Computed values

With r2SCAN+U+rVV10, we obtain for V2OF7 (Cm) an elastic constant (C11) of 16.1 GPa, an elastic constant (C12) of 5.7 GPa, an elastic constant (C13) of 5.0 GPa, an elastic constant (C22) of 34.0 GPa, an elastic constant (C23) of 4.7 GPa and an elastic constant (C33) of 12.1 GPa. With DFT-r2SCAN, we obtain for lanthanum rhodium boride (LaRh2B2) (Fddd) a mean interband ε2 from 800 to 2500 nm of 20.